compound & space group & system & theory & remark & result \\
\hline
CsTaB$_2$O$_6$ & Pmn2$_1$, no. 31 & Si$_\text{B}$ & HSE06 hybrid DFT & - & transition level ε(+/0) measured from the VBM 3.26 eV; transition level ε(+/0) measured down from the CBM 1.67 eV; transition level ε(0/-) measured from the VBM 3.39 eV; transition level ε(0/-) measured down from the CBM 1.55 eV \\
Al4SbAs3 & P-43m & O on Sb's site & DD-RSH-CAM & - & transition level ε(+/0) measured from the VBM 1.38 eV; transition level ε(+/0) measured down from the CBM 0.09 eV; transition level ε(0/-) measured from the VBM 1.39 eV; transition level ε(0/-) measured down from the CBM 0.09 eV \\
scheelite-type BaWO4 & I41/a & F on O's site & HSE06 hybrid DFT & - & transition level ε(+/0) measured from the VBM 4.23 eV; transition level ε(+/0) measured down from the CBM 2.09 eV; transition level ε(0/-) measured from the VBM 5.11 eV; transition level ε(0/-) measured down from the CBM 1.21 eV \\
Ba$_7$Zr(BO$_3$)$_6$ & R$\bar{3}$, no. 148 & Vac$_\text{B}$ & HSE06 hybrid DFT & - & transition level ε(-/3-) measured from the VBM 3.00 eV; transition level ε(-/3-) measured down from the CBM 2.74 eV \\
Ba2CaC6O6N6 & R-3 & N vacancy & HSE06 hybrid DFT & further charges may be stable & transition level ε(+/0) measured from the VBM 3.23 eV; transition level ε(+/0) measured down from the CBM 2.80 eV; transition level ε(0/-) measured from the VBM 4.33 eV; transition level ε(0/-) measured down from the CBM 1.70 eV \\
Al$_2$Se$_3$ & Cc, no. 9 & Vac$_\text{Se}$, on the 4a site, fractional coordinates 0.36, 0.41, 0.12 & HSE06 hybrid DFT & further charges may be stable & transition level ε(2+/0) measured from the VBM 0.92 eV; transition level ε(2+/0) measured down from the CBM 1.98 eV \\
BN & F-43m & vacancy of N next to interstitial H & r2SCAN meta-GGA & the atom fills the vacancy; v_N–H_i can rearrange into a lower defect & transition level ε(2+/+) measured from the VBM 2.51 eV \\
α-quartz-type GaAsO$_4$ & P3$_1$21, no. 152 & O$_\text{i}$ & r2SCAN with HSE06 band edges & further charges may be stable & transition level ε(0/-) measured from the VBM 3.42 eV; transition level ε(0/-) measured down from the CBM 1.98 eV; transition level ε(-/2-) measured from the VBM 3.74 eV; transition level ε(-/2-) measured down from the CBM 1.66 eV \\